First-principles data

ZnSiN₂ in R3m by PBEsol → C13 95.64 GPa, C33 369.6 GPa, C44 77.25 GPa
Cd2HgZnS4 in P3m1 by PBEsol → C13 46.48 GPa, C33 112.4 GPa, C44 16.21 GPa
ScBi₂AlO₆ in R3 by PBEsol → C13 56.13 GPa, C33 169.5 GPa, C44 56.33 GPa
LiSbTe₂ in P3̄m1 by PBEsol → C13 21.01 GPa, C33 49.91 GPa, C44 24.31 GPa, Poisson's ratio (Voigt–Reuss–Hill average) 0.247, longitudinal acoustic velocity (polycrystalline average) 3.300 km s⁻¹, polycrystalline transverse sound velocity 1.914 km s⁻¹
Ga2AlPAs2 in I-4m2 by PBEsol → C13 54.35 GPa, C33 116.9 GPa, C44 55.92 GPa, Poisson's ratio (Voigt–Reuss–Hill average) 0.253, theoretical Vickers hardness (Hv, empirical model) 6.706 GPa, longitudinal acoustic velocity (polycrystalline average) 5.527 km s⁻¹
WGeSi in I4mm by PBEsol → C13 101.5 GPa, C33 453.8 GPa, C44 176.4 GPa
SrInAs in P3m1 by BLYP+D3 → C13 26.33 GPa, C33 51.17 GPa, C44 26.48 GPa
Hf2PtNiGe2 in R3m by PBEsol → C13 100.7 GPa, C33 273.6 GPa, C44 71.53 GPa, Poisson's ratio (Voigt–Reuss–Hill average) 0.297, longitudinal acoustic velocity (polycrystalline average) 4.644 km s⁻¹, polycrystalline transverse sound velocity 2.495 km s⁻¹
Ga6PAs5 in P3m1 by PBEsol → C13 29.80 GPa, C33 160.8 GPa, C44 35.83 GPa, Poisson's ratio (Voigt–Reuss–Hill average) 0.245, theoretical Vickers hardness (Hv, empirical model) 6.679 GPa
ordered GaTe₀.₅Se₀.₅ in P3m1 by PBE+D3(BJ) → C13 12.28 GPa, C33 34.80 GPa, C44 11.89 GPa, Poisson's ratio (Voigt–Reuss–Hill average) 0.237
Ti₃NiO₆ in R3 by PBE → C13 135.6 GPa, C33 268.5 GPa, C44 13.66 GPa, Poisson's ratio (Voigt–Reuss–Hill average) 0.420
ordered In₀.₇₅Ga₀.₂₅Te₀.₂₅Se₀.₇₅ in P3m1 by PBE+D3(BJ) → C13 13.02 GPa, C33 34.75 GPa, C44 10.78 GPa